[DFT-r2SCAN] a-InGaZnO4 (cooling rate 3 K/ps), O atom (bonded to 1 In and 2 Ga at 1.83 to 2.21 Å), quenched sample no. 7, free of defects (remark: such values missed their lab check; a learned potential made the glass): ¹⁷O quadrupole coupling constant (C_Q) = 5.29 MHz, η_Q = 0.77